Computed values

| crystal | space group | functional | result |
|---|---|---|---|
| intermetallic Sc5Bi2 | Cmcm | DFT (r2SCAN) | N(EF) including spin-orbit coupling 0.84 per eV per atom |
| Sc2IrSi2 | P4/mbm | DFT (r2SCAN) | N(EF) including spin-orbit coupling 0.58 per eV per atom; atomisation energy per atom including spin-orbit effects 5.82 eV/atom |
| Sc3SiTe2 | C2/m | DFT (r2SCAN) | N(EF) including spin-orbit coupling 0.43 per eV per atom |
| intermetallic BaIn2Bi | P4/mmm | r2SCAN+rVV10 | N(EF) including spin-orbit coupling 0.50 per eV per atom |
| intermetallic SrIn2Sn2 | P-3m1 | DFT (r2SCAN) | N(EF) including spin-orbit coupling 0.19 per eV per atom |
| intermetallic SrScAu2 | P4/mmm | DFT (r2SCAN) | N(EF) including spin-orbit coupling 0.72 per eV per atom |
| intermetallic NbIr | P2_1/m | DFT (r2SCAN) | N(EF) including spin-orbit coupling 0.63 per eV per atom; atomisation energy per atom including spin-orbit effects 6.96 eV/atom |
| Ba8PtP2 (barium platinum phosphide) | C2/m | DFT (r2SCAN) | N(EF) including spin-orbit coupling 0.50 per eV per atom |
| intermetallic Nb14WFe | P4/mmm | DFT (r2SCAN) | N(EF) including spin-orbit coupling 1.10 per eV per atom; atomisation energy per atom including spin-orbit effects 6.30 eV/atom |
| Zr10MnSb5 (zirconium manganese antimonide) | I422 | DFT (r2SCAN) | N(EF) including spin-orbit coupling 0.68 per eV per atom |
| intermetallic TaWNi6 | Pmm2 | DFT (r2SCAN) | N(EF) including spin-orbit coupling 0.54 per eV per atom; atomisation energy per atom including spin-orbit effects 5.52 eV/atom |
| Ba8Au2O | C2/m | r2SCAN+rVV10 | N(EF) including spin-orbit coupling 0.67 per eV per atom |